First-principles data

Within HSE06 ΔSCF, a Si atom (bonded to 2 O at 1.65 to 1.66 Å, 1 C at 2.07 Å and 1 Si at 2.46 Å; 1.4 Å from the defect's centre; 1.5 Å into the amorphous SiO2 from the interface at the C face (000-1) of 4H-SiC) at an O vacancy (charge 0; 2.3 Å into the amorphous SiO2 from the interface at the C face (000-1) of 4H-SiC) in a stack of nitrided SiO₂ on the 4H-SiC{0001} faces (remark: atoms' shifts narrowly missed their lab check; one small model of the interface; the frozen core made Si's shifts 12% too large in test molecules) is found to have a core-level Si 2p binding-energy shift (relative to the same atom without the defect) of -0.48 eV.